Simulation summary

HISS predicts that a regular Si-Si bond with added H and OH near the interface of Si4O5N2 on Si(001) (at a depth of 1.0 Å in the Si from interface 1) (remark: one site in one model; a lower structure may be missing; not checked against measurements) has an E_pass with H₂ and O₂ molecules, E_F at midgap of Si, negative means exothermic of -3.51 eV and a passivation reaction energy (negative if exothermic) from H2O (Fermi level at mid-gap of Si) of -0.75 eV.